compound & space group & system & method & energy relative to the unstrained cell [meV/atom] & uniaxial stress, positive in tension [GPa] \\
\hline
Ga4TeSe3 & P3m1 & +1.2% uniaxial strain along [11-20] & SevenNet-l3i5+D3(BJ) (machine-learned potential) & 0.570 & 0.575 \\